DFT results

With DFT (r2SCAN), we obtain for InHf4N3 in P63/mmc a total magnetic moment per atom of 0.0 μ_B/atom.